Calculated properties

Within r2SCAN+rVV10, half-Heusler LuPtSb [F-43m] is found to have a calculated Kane parameter E<sub>p</sub> for the transition across the lowest direct bandgap of 7.58 eV and a calculated energy of the absorption threshold above the fundamental gap of 0.16 eV.

Li<sub>3</sub>AgS<sub>2</sub> [Ibam, #72] (gap: HSE06, wavelength: 589, thickness: 500) was studied in r2SCAN+rVV10, where its calculated Kane parameter E<sub>p</sub> for the transition across the lowest direct bandgap equals 0.47 eV.

SrSbBr<sub>2</sub>F<sub>5</sub> [P-1, #2] was studied in r2SCAN+rVV10, where its calculated Kane parameter E<sub>p</sub> for the transition across the lowest direct bandgap equals 0.25 eV.

Within r2SCAN meta-GGA, tin tungstate [P2/c, #13] is found to have a calculated Kane parameter E<sub>p</sub> for the transition across the lowest direct bandgap of 0.69 eV.

α-lithium boron nitride was studied in r2SCAN+rVV10, where its calculated Kane parameter E<sub>p</sub> for the transition across the lowest direct bandgap equals 1.51 eV.

Mg<sub>3</sub>InAs<sub>3</sub> [C222<sub>1</sub>, #20] was studied in r2SCAN meta-GGA, where its calculated Kane parameter E<sub>p</sub> for the transition across the lowest direct bandgap equals 2.74 eV and its calculated energy of the absorption threshold above the fundamental gap equals 0.09 eV.

W2Sb3O9(BO3) [P1] was studied in r2SCAN meta-GGA, where its calculated Kane parameter E<sub>p</sub> for the transition across the lowest direct bandgap equals 0.03 eV.

Within r2SCAN meta-GGA, MgB<sub>2</sub>C<sub>2</sub> [P-3m1, #164] is found to have a calculated Kane parameter E<sub>p</sub> for the transition across the lowest direct bandgap of 0.24 eV.

M-niobium pentoxide was studied in r2SCAN meta-GGA, where its calculated Kane parameter E<sub>p</sub> for the transition across the lowest direct bandgap equals 0.00 eV.

Ti<sub>4</sub>Nb<sub>2</sub>O<sub>13</sub> [C2/c, #15] was studied in r2SCAN meta-GGA, where its calculated Kane parameter E<sub>p</sub> for the transition across the lowest direct bandgap equals 0.00 eV.

Ge2TeSe [Cm] (gap: HSE06, wavelength: 589, thickness: 100) was studied in r2SCAN meta-GGA, where its calculated Kane parameter E<sub>p</sub> for the transition across the lowest direct bandgap equals 1.82 eV.

LiPS<sub>4</sub> [C2/m, #12] (gap: HSE06, wavelength: 589, thickness: 500) was studied in r2SCAN+rVV10, where its calculated Kane parameter E<sub>p</sub> for the transition across the lowest direct bandgap equals 0.01 eV.